formula  case  theory  remark  infrared band strength per cell for out-of-plane polarisation [km/mol]
α-cristobalite SiO2(101) surface with 4.9 single silanol groups per nm²  band of the bend of OH bonded to Si (mixed with the Si-O stretch of OH bonded to Si; one mode per cell) at the reacting site after the step O-MoCl4* + H2S → O-MoCl3(SH)* + HCl (earlier: MoCl5 binds at O-H and loses Cl as HCl), 1.6 nm² cell  r²SCAN+rVV10  not checked against measurements; the product may have lower forms  4.8
Si(100)-(2×1)-H phase with all dimers doubly occupied as H–Si–Si–H  band of the symmetric C-H stretch of CH2 bonded to C and N (3 modes per cell) at the reacting site after the step Si-H* + Hf(NEt2)4 → Si-Hf(NEt2)3* + HNEt2, 1.2 nm² cell  r²SCAN+rVV10  not checked against measurements; the product may have lower forms  20